crystal  case  functional  remark  electron-impact ionization rate coefficient (Maxwellian electrons, kT = 2 eV) [m³/s]  electron-impact ionization rate coefficient (Maxwellian electrons, kT = 3 eV) [m³/s]  electron-impact ionization rate coefficient (Maxwellian electrons, kT = 5 eV) [m³/s]  electron-impact ionization rate coefficient (Maxwellian electrons, kT = 10 eV) [m³/s]
gaseous MeN=CH2  name: N-methylmethanimine  binary-encounter-Bethe (BEB) theory on Hartree-Fock orbitals with an ωB97M-V threshold  not checked against measurements  1.5e-16  1.3e-15  8.5e-15  4.6e-14